atomic H on Cp-precovered Ru(10$\bar{1}$5) (1.8 Cp/nm²), surface cell area 1.69 nm² by optB88-vdW//rev-vdW-DF2 (remark: the same calculation in rev-vdW-DF2 missed its lab check on clean surfaces; the clean surface's cell may differ in width) -> change in adsorption energy relative to the clean surface (positive = weaker binding) 0.03 eV